Computed values

Within r2SCAN, GaNbO3 (Pc) is found to have an energy of formation of -2.36 eV/atom.

trigonal zirconium tin tungsten nitride (ZrSnW$_2$N$_6$) (P$\bar{3}$) was studied in r2SCAN+rVV10, where its energy of formation equals -0.60 eV/atom.

tetragonal Sr$_3$FeSbO$_7$ (I4mm) was studied in r2SCAN+U, where its energy of formation equals -2.54 eV/atom.

monoclinic ruthenium telluride (Ru$_3$Te$_5$) (P2$_1$/c) was studied in r2SCAN+rVV10, where its energy of formation equals -0.31 eV/atom.